First-principles data

CeCuOTe [P4/nmm], (100) surface, 4.0 Å film by PBEsol+SOC -> surface energy 0.64 J/m2
In3Pt2 [P-3m1] by r²SCAN -> lattice constant a 4.569 Å, lattice constant c 5.583 Å [experiment: a = 4.53, c = 5.51 Å (D5_13)]